- Bi2TiO5 (space group Cmcm, No. 63): hybrid DFT (HSE06) calculated band gap Eg 2.73 eV
- LaBr2Cl (space group P21/m): r2SCAN+rVV10 C11 46.4 GPa, C12 30.4 GPa, C13 19.2 GPa, C22 66.6 GPa, C23 32.7 GPa, C33 51.2 GPa
- B2 TbMg: DFT (r2SCAN) mean Tb Bader volume 27.3 Å³, mean Mg Bader volume 27.7 Å³
- Ti3PdC2 (space group P63/mmc, No. 194): DFT (r2SCAN) volume per atom 12.2 A^3/atom
- MgInVO4 (space group P41, No. 76): r2SCAN+U energy above hull (E_hull) 47 meV atom⁻¹, density 5.13 g/cc
- C8H6N4O8 (space group P21/c, No. 14): r2SCAN+rVV10 N 2p PDOS per atom integrated over occupied states 2.5, mean energy of the filled nitrogen 2p states measured from the valence band edge -4.91 eV
- Y4Pt3Cu (space group Pmm2, No. 25): DFT (r2SCAN) formation energy from the elements -1.09 eV per atom
- Ba3PtSe2 (space group Immm): r2SCAN+rVV10 b-axis hole effective mass 0.89 m_0, effective mass of holes in the c direction 0.92 m_0, effective mass of holes in the a direction 1.2 m_0
- Y4Ru2Zn (space group R-3m, No. 166): DFT (r2SCAN) real part of the dielectric constant at a wavelength of 633 nm -0.48, imaginary permittivity ε″ at 633 nm 21
- Pd3Pt4In (space group I4/mmm, No. 139): DFT (r2SCAN) 400–700 nm absorption cross section per volume of a sphere in water in the small-particle limit 14 μm²/μm³, 700–1350 nm absorption cross section per volume of a sphere in water in the small-particle limit 3.0 μm²/μm³
- half-Heusler MgPtSn: DFT (r2SCAN) (remark: metallic, and in good metals electrons carry most of the heat) electronic heat conductivity λe at 300 K by the Wiedemann–Franz–Lorenz law 100 W/(m·K), ratio of bulk to shear moduli (K/G) 2.83, longitudinal sound velocity vL 4.10 km/s, shear wave velocity 2.01 km/s, average sound velocity 2.26 km/s, Debye temperature (ΘD) 245 K, κ_min 0.60 W/(m·K)
- ScV2O6 (space group Cm, No. 8): r2SCAN+U electric field gradient Vzz at Sc 6.63 ×10²¹ V/m², scandium electric field gradient (EFG) asymmetry parameter 0.21, absolute value of the nuclear quadrupole coupling constant of scandium 35.3 MHz, position of the highest-frequency peak in the scandium NQR spectrum 7.53 MHz